Simulation summary

crystal & symmetry & system & functional & remark & electron affinity [eV] \\
\hline
BaLaNO & Pca21 & (100) facet, 11.1 Å film & optB88-vdW & - & 0.69 \\
SrAl2Te4 & - & (100)-oriented film, about 12 Å thick (on the ordered crystal's own axes), with S for the outermost Te & HSE & - & 2.99 \\
rhombohedral GaF3 & - & (10-10) facet, 7.2 Å film & HSE & - & 4.80 \\
Tl2O & R-3m & nanosheet, 1 layer & r2SCAN+rVV10 & - & 3.79 \\
wolframite InNbO4 & - & (001) facet, 7.7 Å film & HSE & - & 3.43 \\
BaB6 & Pm-3m & (110) surface, 6.0 Å film & r²SCAN & - & 4.34 \\
Cs2UBr6 & Fm-3m & (111) surface, 6.4 Å film & r²SCAN & doubtful: the run may have ended in a false, metastable or unconverged electronic or spin state & 3.73 \\
In3Se2S2 & C2/m & (010) facet, 7.7 Å film & r2SCAN+D3(BJ)-ATM & - & 3.84 \\
In4AlPAs4 & I-4m2 & (100) facet, 8.4 Å film & HSE & - & 3.74 \\
Fr2MoOCl5 & I4mm & (100) facet, 10.9 Å film & GGA-PBEsol & - & 4.75 \\
NaTaBr6 & C2/m & nanosheet, 1 layer & rVV10 & - & 5.09 \\
Ga3AlPSb3 & P3m1 & (11-20) facet, 4.2 Å film & HSE & - & 3.55 \\